r2SCAN on HSE06 geometries run on monoclinic hafnium dioxide (P2₁/c), aluminum–hydrogen complex (Al_Hf–Hᵢ), charge +1, spin 1/2, about C1 symmetry, nucleus: Hf with 7 O at 2.01 to 2.29 Å, 2.13 Å from the atom with the most spin (remark: a lower, rearranged state exists; the isotropic part lacks core polarization) finished: Hf-177 isotropic HFCC = -20.0 MHz, axial part (A∥ − A_iso)/2 of the ¹⁷⁷Hf hyperfine tensor = -0.73 MHz